Computed values

Q: What does HSE06 hybrid DFT give for a (100) slab of monoclinic NbCrTe5 (#11) (thickness t = 8.8 Å)?
A: The computed electronic band gap is 0.0 eV.